r²SCAN predicts that a (110)-oriented surface of In3La (space group Pm-3m, no. 221) has a work function φ of 3.7 eV.
HSE06 gives Mg2HgTe3 (space group Imm2) a calculated energy gap of 2.0 eV.